Calculated properties

C8H6N2O in P21/c; r²SCAN+rVV10; number of 2p electrons per nitrogen atom in filled states: 3.3; occupied N 2p band centre relative to the VBM: -4.00 eV
CePd2As2 in I4/mmm; r2SCAN; number of 5d electrons per cerium atom in filled states: 2.1; Ce 5d-band center vs. EF (occupied states): -2.94 eV; number of 4f electrons per cerium atom in filled states: 1.2; Ce 4f-band center vs. EF (occupied states): -0.61 eV; number of 4d electrons per palladium atom in filled states: 9.3; Pd 4d-band center vs. EF (occupied states): -3.43 eV